Zn2AlCr3S8 in R-3m by PBE -> density 3.738 g/cm³, mean distance to the nearest neighbour 2.370 Å, lattice constant a 7.106 Å, lattice constant c 17.38 Å, mean distance from Cr to its 6 nearest neighbours 2.411 Å, mean distance from Al to its 6 nearest neighbours 2.416 Å
cubic ordered GaSb0.25P0.75 in P-43m by LDA -> density 4.764 g/cm³, mean distance to the nearest neighbour 2.390 Å, lattice constant a 5.562 Å, mean distance from Ga to its 4 nearest neighbours 2.410 Å
orthorhombic BeZnTa6Ga2 intermetallic in Amm2 by PBEsol -> density 13.86 g/cm³, mean distance to the nearest neighbour 2.484 Å, lattice constant a 3.417 Å, lattice constant b 9.541 Å, lattice constant c 9.552 Å, mean distance from Be to its nearest neighbour 2.268 Å
hexagonal IrRh2Co9 intermetallic in P-62m by PBE -> density 10.72 g/cm³, mean distance to the nearest neighbour 2.500 Å, lattice constant a 4.502 Å, lattice constant c 8.192 Å, mean distance from Ir to its 12 nearest neighbours 2.604 Å, mean distance from Rh to its 12 nearest neighbours 2.605 Å
monoclinic In4TeSSe2 in Cm by PBE+D3(BJ) -> density 5.361 g/cm³, mean distance to the nearest neighbour 2.643 Å, lattice constant a 16.89 Å, lattice constant b 4.082 Å, lattice constant c 7.030 Å, β of the conventional cell 96.84 °
CuAu-ordered Ga2SbAs in P-4m2 by PBE -> density 5.203 g/cm³, mean distance to the nearest neighbour 2.564 Å, mean distance from Sb to its 4 nearest neighbours 2.652 Å, mean distance from As to its 4 nearest neighbours 2.535 Å
L12 PtAu3 by PBEsol -> density 19.88 g/cm³, mean distance to the nearest neighbour 2.852 Å, lattice constant a 4.034 Å, mean distance from Pt to its 12 nearest neighbours 2.852 Å, mean distance from Au to its 12 nearest neighbours 2.852 Å
Zn3CdTe4 in P-43m by LDA -> density 5.959 g/cm³, mean distance to the nearest neighbour 2.631 Å, lattice constant a 6.111 Å, mean distance from Zn to its 4 nearest neighbours 2.614 Å, mean distance from Cd to its 4 nearest neighbours 2.748 Å
cubic MnW intermetallic in Pm-3m by PBEsol -> density 15.15 g/cm³, mean distance to the nearest neighbour 2.571 Å, mean distance from W to its 8 nearest neighbours 2.571 Å, mean distance from Mn to its 8 nearest neighbours 2.571 Å
monoclinic Ir4Ni3PdGe3Si5 in Pm by PBEsol -> density 10.52 g/cm³, mean distance to the nearest neighbour 2.373 Å, lattice constant a 5.985 Å, lattice constant b 3.485 Å, lattice constant c 10.67 Å, β of the conventional cell 90.13 °
cubic ordered GaSb0.75As0.25 in P-43m by PBE -> density 5.256 g/cm³, mean distance to the nearest neighbour 2.597 Å, lattice constant a 6.102 Å, mean distance from Sb to its 4 nearest neighbours 2.674 Å, mean distance from As to its 4 nearest neighbours 2.550 Å
BiNbO4 in Pmn21 by PBEsol -> density 7.298 g/cm³, mean distance to the nearest neighbour 2.044 Å, lattice constant a 3.215 Å, lattice constant b 11.37 Å, lattice constant c 4.556 Å, mean distance from Nb to its 6 nearest neighbours 2.017 Å; vs lab value: BiNbO4 (phase not stated): density = 7.297 g/cm³ (from XRD lattice parameters)
orthorhombic indium aluminum arsenide In2AlAs3 in Cmc21 by PBE -> density 4.863 g/cm³, mean distance to the nearest neighbour 2.574 Å, lattice constant a 4.248 Å, lattice constant b 22.14 Å, lattice constant c 6.990 Å, mean distance from As to its 2 nearest neighbours 2.555 Å
cubic ordered CdSe0.75S0.25 in P-43m by r²SCAN -> density 5.326 g/cm³, mean distance to the nearest neighbour 2.599 Å, lattice constant a 6.074 Å, mean distance from S to its 4 nearest neighbours 2.567 Å, mean distance from Se to its 4 nearest neighbours 2.652 Å
luzonite-type InGa3P4 in P-43m by PBEsol -> density 4.357 g/cm³, mean distance to the nearest neighbour 2.387 Å, lattice constant a 5.547 Å, mean distance from In to its 4 nearest neighbours 2.499 Å, mean distance from Ga to its 4 nearest neighbours 2.371 Å
tetragonal ordered Li2Se0.5S0.5 in P4/mmm by PBEsol -> density 2.361 g/cm³, mean distance to the nearest neighbour 2.493 Å, mean distance from Se to its 8 nearest neighbours 2.542 Å, mean distance from S to its 8 nearest neighbours 2.483 Å